Calculated properties

r2SCAN meta-GGA run on NiCoLa4 (space group No. 26), (010) slab, spin-restricted finished: surface energy per unit area = 0.68 J/m²